First-principles data

Compound	Space group	Functional	Minimum first-shell coordination distance d_min of B [Å]	Maximum first-shell bond length around boron [Å]
GaB3Sb2As2	#8	DFT-r2SCAN	2.103	2.386
Al3BNP3	#8	DFT-HSE06	1.605	1.605